First-principles data

1. interstitial O atom in the vicinity of the a-HfO$_{2}$/a-InGaZn$_{4}$O$_{7}$ interface, distance to interface 1 = 2.4 Å, in a-HfO$_{2}$, local coordination 3 Hf + 1 O at q = +2, 4 Hf at q = -2: HISS (remark: one site in one model; shallow levels aren't counted; includes a wider rearrangement of the stack; the defect moves or rebonds away from this site) most stable defect charge state with the Fermi energy at the amorphous InGaZn$_{4}$O$_{7}$ valence-band edge 2 e, stable charge state with the Fermi level at the conduction band minimum of a-InGaZn$_{4}$O$_{7}$ -2 e
2. an O vacancy with added N near the interface of amorphous Al2O3 on amorphous InGaZn4O7, 1.9 Å into the amorphous Al2O3 from interface 1: HSE06 (remark: one site in one model; shallow levels aren't counted; includes a wider rearrangement of the stack; a more oxidized form may be more stable) most stable defect charge state with the Fermi energy at the amorphous InGaZn$_{4}$O$_{7}$ valence-band edge 5 e